Computed values

crystal	symmetry	case	theory	remark	result
diamond(100)-(2×1), with one H on each dimer atom, after replacing 4.0 H per nm² by Cl	-	removal of one surface atom as CCl(g), 1.01 nm² supercell	RPBE//r²SCAN+rVV10	not checked against measurements; an upper bound	removal energy at the easiest site found, with any ligands taken from the surface 8.14 eV
SiO2(101) (α-cristobalite, 4.9 single silanols/nm²)	-	reaction B-O-H* + TiCl4 → B-O-TiCl3* + HCl (next cycle's ligand exchange; following O-H* + BCl3 → O-BCl2* + HCl and then O-BCl2* + H2O → O-BCl(OH)* + HCl and then O-BCl(OH)* + H2O → O-B(OH)2* + HCl; the grafted B is bonded to one O of the surface), cell area 1.63 nm²	HSE06-D3(BJ)//r²SCAN+rVV10	-	post-reaction slab LUMO (vs. vacuum, any volatile product removed) -4.06 eV
antipolar orthorhombic (Pbca) HfO2 with Sc on 6.25% of the cation sites and compensating vacancies on 1.56% of the O sites	-	clamped to the polar phase's (001) plane at 0% biaxial strain, in its own lowest orientation, one quasi-random Hf30Sc2O63 cell	LDA	not checked against measurements	shortest cell edge in the pseudocubic setting 4.977 Å; median of the three pseudocubic lattice parameters 5.001 Å; max(apc, bpc, cpc) 5.174 Å
B_Si substitutional defect at the coincidence-site interface of tetragonal-phase MoSi2(110) and N-terminated WC-structured TaN(0001)	-	1 solute per 0.71 nm², 4:9 surface unit cell match, twist angle 0.1°, TaN strain 2.8% and 2.5%	RPBE	the same calculation in r2SCAN missed its lab check; an idealized interface, with no sites tried inside the TaN; the fracture surfaces are metastable	Rice-Wang change in work of separation per solute atom, solute on the TaN fracture surface (negative if embrittling) -0.13 eV
CH3CH(CH3)OH* → CH3C(CH3)OH* + H* on Mo(110) precovered with 3.6 PF3/nm²	-	supercell area of 1.12 nm²	harmonic transition-state theory on r²SCAN+rVV10//rev-vdW-DF2	the same calculation in rev-vdW-DF2 missed its lab check on clean surfaces' barriers; any barrier to entering the layer is left out; may be too fast, as any rise to the separated fragments isn't counted	log10 of the reactive sticking coefficient at 300 °C, neglecting site blocking by the layer -0.1
gaseous AsMe2(OiPr)	-	name: isopropoxydimethylarsine	CCSD(T)//ωB97X-D3(BJ)	not checked against measurements	vertical IP 8.79 eV; adiabatic ionization potential 8.04 eV
amorphous GeS2	-	reaction S-S + H2O → S-OH + H-S of one molecule with one S-S bond, at one 2.05 Å bond picked as typical, with the attacked S bonded to 1 S and 1 Ge, and the leaving S to 1 S and 1 Ge at an angle of 101° to the bond	rev-vdW-DF2 on r²SCAN+rVV10 geometries	not checked against measurements; a learned potential made the glass	initial-state energy (molecule next to the bond) referenced to the free gas and the bare glass -0.31 eV
amorphous In-Ga mixed oxide with a molar In-to-Ga ratio of 1:1	-	O atom (bonded to 1 In and 2 Ga at 1.85 to 2.11 Å), defect-free quenched configuration #7	LAK on r²SCAN geometries	such values missed their lab check; a learned potential made the glass	C_Q (e²qQ/h) of ¹⁷O 5.76 MHz
fluorinated m-HfO2(-111) at a coverage of 18.3 F atoms nm⁻²	-	Al atom (bonded to 2 C, and to F of the surface) of intact adsorbed AlEt3, coverage = 0.76/nm2	r²SCAN on r²SCAN+rVV10 geometries	the surface is metastable, as it has a lower form; partly dissociated, with a bond stretched by over 18%; a bond of the surface opens	ground-state q_Bader(Al) 2.29 e; final-state Bader charge of Al, including the core-hole charge 2.28 e; Bader electron gain ΔN of the adsorbate in response to core ionization (overestimates the transferred charge) 0.20
antipolar orthorhombic (Pbca) Hf0.25Zr0.75O2 with Ti on 3.12% of the cation sites	-	stress-free, one quasi-random Zr24Hf7TiO64 cell	r²SCAN+rVV10	not checked against measurements	relative energy (polar Pca2_1 phase = 0) -13.7 meV per formula unit
the reaction Si(CH3)2(OC(CF3)(CHC(CF3)(O)))* → hfac* + Si(CH3)2* on Cu(111)	-	hfac: hexafluoroacetylacetonate	harmonic transition-state theory on rev-vdW-DF2	this method missed its lab check on barriers	log10 of the forward rate constant in s⁻¹ at 200 °C 8.5; log10 of the forward rate constant in s⁻¹ at 300 °C 9.6; log10 of the forward rate constant in s⁻¹ at 400 °C 10.3; 300 °C reverse rate constant per site at unit coverages, log10(k/s⁻¹) 12.8
H2* dissociation to 2 H* on Ru(10-15) pre-covered with 14.8 H atoms/nm²	-	supercell area of 1.35 nm²	harmonic transition-state theory on RPBE//rev-vdW-DF2	an adsorbed state may be short-lived; it may split as it lands; the layer has a lower arrangement that the search missed	log10 of the forward rate constant in s⁻¹ at 200 °C 13.0; log10 of the forward rate constant in s⁻¹ at 300 °C 13.0; log10 of the forward rate constant in s⁻¹ at 400 °C 13.0
AlN (hexagonal, P63mc) with 6.25% Se occupancy on the N site (3.0×10²¹ cm⁻³)	-	non-SOC calculation, ordered array of neutral impurities, host at its undoped r2SCAN lattice constants	TASK on r²SCAN geometries	not checked against measurements; the structure may be peculiar to so small a cell	computed minority-channel Se p gap-level centroid, E − E_VBM 0.070 eV; computed E − EV at the bottom of the minority-spin Se p gap level -0.76 eV; computed maximum energy of the minority-spin Se p-derived gap states above the VBM 0.55 eV; occupancy of the minority-spin in-gap Se p level 100 %; Se weight of the minority-spin Se p gap level 33 %
thermal ALD of ZrSi2 on Si-terminated ZrSi2(021) (setting with c < a < b) by sequential exposure to ZrI4, SiCl4 and finally H2	-	doses: 10 Pa for 2 s then 100 Pa for 10 s then 100 Pa for 10 s, with 5 s purges	a mean-field microkinetic model on RPBE//rev-vdW-DF2 (worse than guessing on published processes)	this model missed its lab check; some by-products' volatility is assumed; no growth of ZrSi2; that may be false, as this functional puts deposition too far uphill	net growth per cycle (GPC) of Si at 400 °C 0.015 atoms/nm²; net growth per cycle (GPC) of Zr at 400 °C 0.016 atoms/nm²
amorphous Ga-Zn mixed oxide with a molar Ga-to-Zn ratio of 1:5	-	O atom (bonded to 1 Ga and 3 Zn at 1.82 to 2.38 Å), defect-free quenched configuration #7	r²SCAN with semicore states	such values missed their lab check; a learned potential made the glass	C_Q (e²qQ/h) of ¹⁷O 3.80 MHz
B4 zinc oxide	-	Ru dopant on a Zn site, net magnetization 1 μB (q = +3), 0 μB (q = +2)	DD-r²SCAN + one-dimensional multiphonon theory with HSE06 coupling	the repulsion is overstated; such values missed their lab check badly, and real capture can be far faster	direct multiphonon hole capture cross-section at 300 K, charge state +2 1.2e-21 cm²
the reaction Hf(HCl)CpNCl2* → HfCpNCl2* + HCl* on Hf/N-terminated HfN(100)	-	-	rev-vdW-DF2	this method missed its lab check; an adsorbate's ring lies on the surface, and has nearly left its metal; freeing the products takes more than this barrier; only an estimate, as no saddle converged; a reactant or product has no intact minimum	forward activation barrier from the adsorbed reactant 0.18 eV
luzonite Ga3AlAs4	P-43m	Cr on Ga's site, an ordered alloy	DD-RSH-CAM	a charge may not be stable; this method missed its lab check	highest thermodynamically stable charge state 1 e
niobium	Im-3m	vacancy-mediated Li diffusion, substitutional on the Nb site, paired with V_Nb	optB86b-vdW on r²SCAN geometries	not checked against measurements	migration barrier in all three dimensions 0.61 eV; E_saddle,max (solute hops) − E_min (solute–vacancy pair) 0.32 eV; Eb(solute–vacancy), with Eb > 0 for attraction 0.22 eV
hexagonal lanthanum oxide	-	pair made of a N dopant on an O site and a Zr dopant on a La site, global-minimum configuration found for each charge state	r2SCAN	not checked against measurements	lowest diagonal component of the elastic dipole tensor in its principal axes, for charge state -2 and a Fermi level at the valence band edge (positive if it swells the crystal) -3.4 eV; elastic dipole tensor, middle principal component, q = -2, EF at VBM, positive if the defect expands the lattice 2.6 eV; highest principal component of the elastic dipole tensor, P_max (charge state -2, Fermi level at the valence band maximum, positive for expansion of the host) 5.8 eV
hydroxylated α-phase Al2O3(0001) at 5.1 terminal plus 5.1 bridging OH per nm²	-	reaction O-H* + ZnEt2 → O-ZnEt* + C2H6 (first ligand exchange), cell area 1.37 nm²	HSE06-D3(BJ)//r²SCAN+rVV10	-	computed thin-slab band gap including surface states before the reaction 6.73 eV; highest occupied level of the slab relative to the vacuum level before the reaction -8.36 eV; lowest unoccupied eigenvalue of the slab prior to the step (E_vac = 0) -1.63 eV; computed electronic gap of the thin slab model with its surface states in the TS structure 5.59 eV; computed thin-slab Eg including surface states after reaction and desorption of any gaseous byproduct 5.16 eV; post-reaction HOMO level of the slab relative to E_vac (any gaseous by-product removed) -6.81 eV
CH3C(CH2)NH2* → CH2C(CH2)NH2* + H* step on the (001) face of Al/Cu-terminated η2-CuAl, indexed with b < c < a	-	-	harmonic transition-state theory on rev-vdW-DF2	this method missed its lab check on barriers	log10 of the forward rate constant in s⁻¹ at 200 °C 1.0; log10 of the forward rate constant in s⁻¹ at 300 °C 3.2; log10 of the forward rate constant in s⁻¹ at 400 °C 4.8; 300 °C reverse rate constant per site at unit coverages, log10(k/s⁻¹) 4.0; common logarithm of the reaction probability per molecule striking the surface from the gas at 300 °C 0.0
amorphous-phase Ga2O3	-	O atom (bonded to 3 Ga; 2.86 Å from the defect) at an O vacancy (charge +2; the missing O was bonded to 3 Ga; nearest metals Ga at 2.4 Å, Ga at 2.5 Å, Ga at 2.7 Å, Ga at 3.1 Å and Ga at 3.7 Å)	r2SCAN	not checked against measurements; a learned potential made the glass; includes a lasting rearrangement of the glass; without the cell's charged background, about 0.2 eV higher per unit of positive charge; with the core hole its sign may differ	O 1s binding energy shift without final-state effects, relative to the O average in the defect-free film 0.98 eV; initial-state O 1s core-level binding energy shift relative to the same atom in the defect-free structure 0.62 eV
vitreous GeO2	-	reaction Ge-O + NH3 → Ge-NH2 + H-O of one molecule with one Ge-O bond, 3-bond average, typical sites	rev-vdW-DF2 on r²SCAN+rVV10 geometries	the same calculation in r2SCAN+rVV10 missed its lab check on reaction energies; a learned potential made the glass; at some sites the attacked bond doesn't fully break; at some sites it includes a lasting rearrangement of the glass	reaction energy relative to the gas-phase molecule and the pristine glass (negative = exothermic) 0.10 eV